Calculated properties

At the r2SCAN level, hexagonal TiPtAl in P63/mmc shows a bulk elastic modulus of 169 GPa.
According to PBE, hexagonal YMn3B2 in P6/mmm has a ρ of 6.42 g/cm^3, an energy relative to the most stable decomposition products of 70 meV per atom, a cohesion energy of 5.04 eV atom⁻¹ and a density of states at the Fermi energy of 0.67 per eV per atom.